Crystal & Symmetry & Case & Functional & Remark & Result \\
\hline
Al1 Na1 S1 Se2 Si1 Te1 & P1 & - & HSE06 & - & calculated band gap 2.85 eV \\
VS3 & P21/m & - & r²SCAN+rVV10 & - & density ρ 3.43 g/cm^3; formation energy ΔE$_{cp}$ relative to the most competing phases 23 meV/atom; cohesive energy 4.33 eV atom⁻¹ \\
Li1 Pd4 & I4/m & (101) surface plane & r2SCAN & - & electron work function 4.15 eV \\
Li9 N8 Zn7 & F$\bar{4}$3m & neutral vacancy on the N sublattice & r2SCAN & - & vacancy-induced change in total magnetic moment 0.00 μB \\
orthorhombic BaZn$_{2}$As$_{2}$ & - & - & the study of doping limits (r²SCAN+rVV10, against HSE06's band edges) & - & n-type doping limit below the CBM -0.05 eV; p-type Fermi level limit above E$_{v}$ -0.96 eV \\
thallium(I) orthovanadate & I$\bar{4}$2m & - & HSE06 & - & calculated minimum direct band gap 2.70 eV \\
Cs1 F6 In2 K1 & Pc & - & r2SCAN & - & density ρ 4.33 g/cm^3; formation energy ΔE$_{cp}$ relative to the most competing phases 42 meV/atom; cohesive energy 3.90 eV atom⁻¹ \\
Be13 C5 N2 & C2 & - & diffusion Monte Carlo on cohesion (with LDA's fixed nodes, against r²SCAN) & - & DMC correction to the cohesive energy -0.29 eV atom⁻¹ \\
Cu14 H16 Ni15 Ti1 & P4 & (001) surface plane & r2SCAN & on the TiNi4H5 side of (001), next to Ni & H$_{2}$ dissociation barrier starting from the gas-phase molecule at the r2SCAN level 0.14 eV; activation barrier E$_{a}$ for H$_{2}$(ads) dissociation calculated with the r2SCAN functional 0.42 eV; H$_{2}$ dissociation TS energy (r2SCAN) 0.14 eV \\
Li1 Mn1 O9 P3 & P2$_{1}$2$_{1}$2$_{1}$ & - & r2SCAN & - & volume per atom 11.4 Å³ per atom \\
Ag6 Bi1 F36 V5 & C2/m & no spin & r2SCAN & - & density ρ 3.98 g/cm^3; cohesive energy 3.98 eV atom⁻¹ \\
Cs1 Ni2 Te3 & R$\bar{3}$m & (0001) surface plane, no spin & r²SCAN+rVV10 & - & specific surface energy 0.20 J/m2 \\
CuBe2GaS4 & I-4 & P on S's site & the study of a defect (r²SCAN, against HSE06's band edges) & - & defect formation energy at mid-gap under the most favorable growth conditions 0.96 eV \\
Ag2 Cr1 Mn1 Se4 & R3m & - & r2SCAN & the magnetic order is undecided & net magnetic moment μ 0.88 μ_B/atom \\
Ga2 O7 Si2 & C2/m & - & HSE06 & - & calculated minimum direct band gap 5.74 eV; calculated band gap in the presence of spin-orbit coupling 5.74 eV \\
Ge1 Si4 Th1 Y2 & Amm2 & - & HSE06 & - & net magnetic moment μ 0.00 μ_B/atom \\
B1 C8 Li1 & C2/m & - & r2SCAN & - & net magnetic moment μ 0.00 μ_B/atom \\
Mo2 Ru1 Te4 & P$\bar{1}$ & - & r²SCAN+rVV10 & - & density ρ 7.57 g/cm^3; formation energy ΔE$_{cp}$ relative to the most competing phases -31 meV/atom; cohesive energy 4.46 eV atom⁻¹ \\
Nd2SmTaN4 & C2/c & - & PBEsol & - & density ρ 9.81 g/cm^3; formation energy ΔE$_{cp}$ relative to the most competing phases 26 meV/atom; electronic density of states at the Fermi level N(E$_{F}$) 0.23 per eV per atom \\
Be1 Bi2 O9 Ta2 & Cc & Cu interstitial & the study of a defect (r²SCAN, against HSE06's band edges) & - & defect formation energy at mid-gap under the most favorable growth conditions 1.48 eV; Cu_i formation energy (E$_{F}$ at midgap, elemental Cu reference) 1.48 eV \\
La3PrSi4O5N6 & P213 & - & HSE06 & 4f levels left out & calculated minimum direct band gap 4.80 eV \\
Cs2 Ga2 Se3 Te1 & P1 & - & HSE06 & - & calculated band gap 3.06 eV \\
B1 H3 N1 O4 P1 & P1 & - & HSE06 & - & calculated minimum direct band gap 8.06 eV \\
C3 Mo1 Re1 Rh2 Ti2 & P6$_{3}$mc & (0001) surface plane & RPBE & on the second side of (0001), next to Rh & RPBE energy barrier for dissociative chemisorption of H$_{2}$O(g) 0.77 eV; RPBE activation energy for H$_{2}$O* dissociation 0.93 eV; RPBE energy of the H$_{2}$O dissociation transition state relative to the gas-phase molecule and clean surface 0.77 eV; DFT-RPBE energy of side-by-side H$_{2}$O dissociation products 0.10 eV \\